compound  symmetry  case  theory  remark  result
CdHg3ZnSe5  Imm2  -  r2SCAN  -  lowest zone-centre optic mode frequency (negative when imaginary) 15.22 cm-1
LaMn2AlGaB  P4mm  -  r2SCAN  doubtful  lowest zone-centre optic mode frequency (negative when imaginary) 115.6 cm-1
β-CoAl  -  +3% [001]/[110] shear strain  PET-OMat-S (machine-learned potential)  -  lowest zone-centre optic mode frequency (negative when imaginary) 304.9 cm-1
B2NP  P-4m2  under 6 GPa  PET-OMAD-S (machine-learned potential)  -  lowest zone-centre optic mode frequency (negative when imaginary) 393.5 cm-1; Tr(κL)/3 at room temperature 135.9 W/m·K; κL perpendicular to c at room temperature 135.6 W/m·K; lattice thermal conductivity in the c direction at room temperature 136.6 W/m·K; κl,avg (300 K, no isotope scattering) 144.0 W/m·K
Cs2LiRhCl6  P-3m1  -  PET-OMAD-S (machine-learned potential)  -  lowest zone-centre optic mode frequency (negative when imaginary) 40.26 cm-1
C16 Zr2Ni  I4/mcm  uniaxial [110] strain of +0.75%  r2SCAN  -  lowest zone-centre optic mode frequency (negative when imaginary) 122.0 cm-1
Ti2TaGeSi5  C2  -  PET-MAD-S 1.6 (machine-learned potential)  -  lowest zone-centre optic mode frequency (negative when imaginary) 135.7 cm-1
Ta4Nb4NiPd3  I4mm  -  r2SCAN  -  lowest zone-centre optic mode frequency (negative when imaginary) 60.10 cm-1
CaMn2As2  P-3m1  under biaxial strain of +3% in the (0001) plane, other dimensions fixed  SevenNet-l3i5 (machine-learned potential)  not the ground state  lowest zone-centre optic mode frequency (negative when imaginary) 86.83 cm-1
LiCaRuGa3  R3m  under biaxial strain of -0.75% in the (0001) plane  PBEsol  -  lowest zone-centre optic mode frequency (negative when imaginary) 107.2 cm-1
LaGeNO2  Imma  -  r2SCAN  -  lowest zone-centre optic mode frequency (negative when imaginary) 66.47 cm-1
HfIn2Zn  I-4m2  -  PBEsol  -  lowest zone-centre optic mode frequency (negative when imaginary) 52.06 cm-1